According to r2SCAN, Y2Ga2Sn2N [I4/mmm] has a density of 6.273 g/cc, a mean NN distance of 2.452 Å, a lattice parameter along the a axis of 4.506 Å, a c-axis length of 14.83 Å and an average distance from the Sn site to its 9 nearest neighbors of 3.106 Å.

At the PBEsol level, F6 Tl2 W1 [P-3m1, no. 164] shows a density of 7.857 g/cc, a mean NN distance of 2.177 Å, a lattice parameter along the a axis of 6.117 Å, a c-axis length of 4.609 Å and an average distance from the W site to its 6 nearest neighbors of 1.963 Å.

At the PBEsol level, Al2 Ga1 Pd3 Zr3 [Amm2, no. 38] shows a density of 7.660 g/cc, a mean NN distance of 2.663 Å, a lattice parameter along the a axis of 3.517 Å, a lattice parameter b of 12.32 Å, a c-axis length of 7.172 Å and an average distance from the Pd site to its 9 nearest neighbors of 2.727 Å.

According to r²SCAN+rVV10, Bi1 Cu1 Sn1 [I4mm, no. 107] has a density of 9.394 g/cc and a mean NN distance of 2.865 Å.

At the r2SCAN level, SrCoF6 [R-3m] shows a density of 4.292 g/cc, a mean NN distance of 1.946 Å, a lattice parameter along the a axis of 7.131 Å, a c-axis length of 6.866 Å and an average distance from the Sr site to its 12 nearest neighbors of 2.696 Å.

According to r2SCAN, Be1 Hg1 Pb1 Se4 [Ama2, no. 40] has a density of 6.450 g/cc, a mean NN distance of 2.351 Å, a lattice parameter along the a axis of 8.495 Å, a lattice parameter b of 8.443 Å and a c-axis length of 10.52 Å.

According to r²SCAN+D3(BJ), Al1 Ga1 In1 S3 [Cm, no. 8] has a density of 3.674 g/cc, a mean NN distance of 2.343 Å, a lattice parameter along the a axis of 16.13 Å, a lattice parameter b of 3.661 Å, a c-axis length of 9.657 Å and a β (conventional cell) of 102.7 degrees.

According to r2SCAN, Al2 Au2 Se1 Te3 [C2, no. 5] has a density of 6.608 g/cc, a mean NN distance of 2.564 Å, a lattice parameter along the a axis of 13.40 Å, a lattice parameter b of 6.206 Å, a c-axis length of 6.172 Å and a β (conventional cell) of 117.0 degrees.

At the PBEsol level, Ag1 As1 I6 Li2 [R-3, no. 148] shows a density of 5.228 g/cc, a mean NN distance of 2.891 Å, a lattice parameter along the a axis of 7.201 Å, a c-axis length of 20.33 Å and an average distance from the Ag site to its 6 nearest neighbors of 2.974 Å.

According to HSE06, Au1 Br2 Cl1 Na2 Rb2 [P2/m, no. 10] has a density of 3.608 g/cc, a mean NN distance of 3.205 Å, a lattice parameter along the a axis of 8.091 Å, a lattice parameter b of 4.564 Å, a c-axis length of 8.105 Å and a β (conventional cell) of 110.5 degrees.

At the r2SCAN level, Lu4PAsSb2 [P2/m] shows a density of 8.741 g/cc, a mean NN distance of 2.872 Å, a lattice parameter along the a axis of 7.114 Å, a lattice parameter b of 4.110 Å, a c-axis length of 7.220 Å and a β (conventional cell) of 109.2 degrees.

According to HSE06, Ag1 Lu1 Mo2 O8 [P-3m1, no. 164] has a density of 4.938 g/cc, a mean NN distance of 1.856 Å, a lattice parameter along the a axis of 5.922 Å, a c-axis length of 6.674 Å and an average distance from the Lu site to its 6 nearest neighbors of 2.206 Å.

According to r2SCAN, AuGaOS [P21/c] has a density of 6.954 g/cc, a mean NN distance of 2.092 Å, a lattice parameter along the a axis of 9.442 Å, a lattice parameter b of 5.240 Å, a c-axis length of 6.077 Å and a β (conventional cell) of 91.13 degrees.

According to PBEsol, LiCdAlTe3 [Cm] has a density of 4.734 g/cc, a mean NN distance of 2.651 Å, a lattice parameter along the a axis of 14.72 Å, a lattice parameter b of 4.385 Å, a c-axis length of 6.371 Å and a β (conventional cell) of 115.5 degrees.

According to r2SCAN, In3 Ru7 [C2/m, no. 12] has a density of 11.31 g/cc, a mean NN distance of 2.626 Å, a lattice parameter along the a axis of 12.90 Å, a lattice parameter b of 4.504 Å, a c-axis length of 5.464 Å and a β (conventional cell) of 103.5 degrees.

According to r2SCAN, As1 In3 P1 Sb1 [P3m1, no. 156] has a density of 5.329 g/cc, a mean NN distance of 2.634 Å, a lattice parameter along the a axis of 4.376 Å, a c-axis length of 43.00 Å and an average distance from the In site to its 4 nearest neighbors of 2.685 Å.

At the r²SCAN+rVV10 level, PtReS4 [C2/m] shows a density of 7.710 g/cc, a mean NN distance of 2.388 Å, a lattice parameter along the a axis of 12.01 Å, a lattice parameter b of 3.344 Å, a c-axis length of 6.279 Å and a β (conventional cell) of 119.5 degrees.

At the r2SCAN level, Co2AlGa2 [P-3m1] shows a density of 7.093 g/cc, a mean NN distance of 2.403 Å, a lattice parameter along the a axis of 3.991 Å, a c-axis length of 4.824 Å and an average distance from the Ga site to its 11 nearest neighbors of 2.646 Å.

At the r2SCAN level, Co1 Ir2 Ru1 Si2 [P3m1, no. 156] shows a density of 12.90 g/cc, a mean NN distance of 2.413 Å, a lattice parameter along the a axis of 4.028 Å, a c-axis length of 11.00 Å and a mean distance between the Ru site and its first-shell neighbors of 2.728 Å.

At the r²SCAN+rVV10 level, Pt1 Se4 Ta1 [C2/m, no. 12] shows a density of 8.380 g/cc, a mean NN distance of 2.551 Å, a lattice parameter along the a axis of 13.50 Å, a lattice parameter b of 3.642 Å, a c-axis length of 6.288 Å and a β (conventional cell) of 117.5 degrees.

According to r2SCAN, Fe3Co4Si [Cmmm] has a density of 7.982 g/cc and a mean NN distance of 2.436 Å.

At the HSE06+D3 level, C3 I1 N1 [P2_1/m, no. 11] shows a density of 2.542 g/cc, a mean NN distance of 1.343 Å, a lattice parameter along the a axis of 5.550 Å, a lattice parameter b of 6.836 Å, a c-axis length of 6.108 Å and a β (conventional cell) of 93.87 degrees.

According to HSE06, Pb3 S2 Te1 [C2/m, no. 12] (C2/m order) has a density of 7.724 g/cc, a mean NN distance of 2.981 Å, a lattice parameter along the a axis of 7.529 Å, a lattice parameter b of 13.09 Å, a c-axis length of 7.538 Å and a β (conventional cell) of 109.7 degrees.

At the PBEsol level, D022 VPt3 (spins alternating (110) planes) shows a density of 18.33 g/cc and a mean NN distance of 2.716 Å.

At the r2SCAN level, Mg3 Se2 Te3 Zn2 [Imm2, no. 44] shows a density of 4.291 g/cc, a mean NN distance of 2.633 Å, a lattice parameter along the a axis of 4.319 Å, a lattice parameter b of 4.336 Å, a c-axis length of 30.76 Å and an average distance from the Mg site to its 4 nearest neighbors of 2.733 Å.

At the PBEsol level, F2 I2 Mg1 Rb2 [I4/mmm, no. 139] shows a density of 4.451 g/cc, a mean NN distance of 2.642 Å, a lattice parameter along the a axis of 4.573 Å, a c-axis length of 17.38 Å and an average distance from the Mg site to its 4 nearest neighbors of 2.287 Å.

At the r²SCAN+rVV10 level, As1 B2 Ga1 N2 [Fmm2, no. 42] shows a density of 4.376 g/cc, a mean NN distance of 1.623 Å, a lattice parameter along the a axis of 6.227 Å, a lattice parameter b of 9.441 Å, a c-axis length of 5.016 Å and an average distance from the Ga site to its 2 nearest neighbors of 1.935 Å.

According to r2SCAN, MnFe6Pd [Pmm2] has a density of 8.171 g/cc, a mean NN distance of 2.487 Å, a lattice parameter along the a axis of 2.962 Å, a lattice parameter b of 4.170 Å, a c-axis length of 8.168 Å and an average distance from the Pd site to its 8 nearest neighbors of 2.574 Å.

At the r2SCAN level, Ti5NbNi6 [Immm] shows a density of 7.076 g/cc, a mean NN distance of 2.502 Å, a lattice parameter along the a axis of 4.159 Å, a lattice parameter b of 6.477 Å, a c-axis length of 11.93 Å and an average distance from the Ni site to its 13 nearest neighbors of 2.710 Å.

According to r2SCAN, As2 Au2 Ba1 Mg1 [P-3m1, no. 164] has a density of 8.573 g/cc, a mean NN distance of 2.777 Å, a lattice parameter along the a axis of 4.433 Å, a c-axis length of 8.028 Å and an average distance from the Mg site to its 12 nearest neighbors of 3.052 Å.

According to PBEsol, Al2 Ge3 [Fmmm, no. 69] has a density of 5.201 g/cc, a mean NN distance of 2.820 Å, a lattice parameter along the a axis of 4.889 Å, a lattice parameter b of 4.903 Å, a c-axis length of 14.48 Å and an average distance from the Al site to its 9 nearest neighbors of 2.836 Å.

According to r2SCAN, S2 Se2 Sn7 Te3 [C2/m, no. 12] has a density of 5.930 g/cc, a mean NN distance of 2.944 Å, a lattice parameter along the a axis of 19.13 Å, a lattice parameter b of 4.310 Å, a c-axis length of 10.49 Å and a β (conventional cell) of 111.5 degrees.